{"formula": "ordered TiRhAs0.5P0.5", "sg": "P-4m2", "case": "in the Zr2Rh2AsP lattice", "xc": "PBEsol", "remark": "doubtful", "average electronic part of the relative permittivity": 19.75, "n∞ (orientational average)": 4.444}
{"formula": "SnTiS2Se2", "sg": "P3m1", "case": "at 4 GPa", "xc": "rVV10", "remark": "without LO-TO splitting", "maximum zone-center phonon frequency (no LO-TO splitting) [cm^-1]": 337}
{"formula": "L1₂-ordered AgPt3", "xc": "PBEsol+SOC", "remark": "doubtful", "N(E) within ~0.2 eV of EF [states/eV per atom]": 0.998}
{"formula": "trinickel nitride (Ni3N)", "sg": "P-6m2", "xc": "r2SCAN", "incompressibility [GPa]": 209}